PET-OMAD-S (machine-learned potential) run on SnPb3S4 (Pm-3m, cubic) (remark: doubtful: the cell and its end members may not have kept one structure) finished: energy of mixing from PbS and SnS in the Fm-3m structure = 2.660 meV/atom
PET-OMAD-S (machine-learned potential) run on Sn3PbS4 (Pm-3m, cubic) (remark: doubtful: the cell and its end members may not have kept one structure) finished: energy of mixing from PbS and SnS in the Fm-3m structure = 2.896 meV/atom